Calculated properties

cubic ScHfRhIr (space group F-43m)
functional: DFT-r2SCAN
formation energy: -1.05 eV/atom

tetragonal MgZrPd6 (space group P4/mmm)
functional: DFT-r2SCAN
first-neighbor distance r(Mg–Pd): 2.80 Å
nearest-neighbour Pd–Pd distance: 2.80 Å
first-neighbor distance r(Zr–Pd): 2.80 Å